First-principles data

According to PBEsol, CaGeHg [P6_3mc, no. 186] has a mean atomic volume of 23 Å³/atom. At the PET-OMAD-S (machine-learned potential) level, Mo3Nb4W2 [P-3m1, no. 164] shows a formation energy per atom of -0.1 eV per atom. At the HSE06 level, Fe2Sn [P-3m1, no. 164] (in the ferromagnetic phase) shows a net magnetization of 1.7 μB per atom. At the rVV10 level, PtSe8Sn2V [P3m1, no. 156] (under uniaxial strain of +1.6% in the [0001] direction, other dimensions fixed) shows a DOS within ~0.4 eV of EF of 0.379 states/eV per atom, a degree of spin polarisation around EF of 57.39 % and a maximum atom-resolved spin moment of 1.523 Bohr magnetons.